Simulation summary

r²SCAN+rVV10 predicts that the reaction Zr-O + NH3 → Zr-NH2 + H-O of one molecule with one Zr-O bond in ZrSiO4 glass (at one 1.99 Å bond picked as typical, with the attacked Zr bonded to 6 O, and the leaving O to 3 Zr at angles of 107° and 119° to the bond, in the product) (remark: a learned potential made the glass; other bonds change too; the attacked bond doesn't fully break) has an internuclear distance r between the attacked zirconium and the leaving oxygen of 2.23 Å, a distance of the molecule's nitrogen atom from the attacked zirconium atom of 2.22 Å, a distance of the transferred hydrogen atom from the molecule's nitrogen atom of 2.57 Å and a leaving O–transferred H separation of 1.01 Å.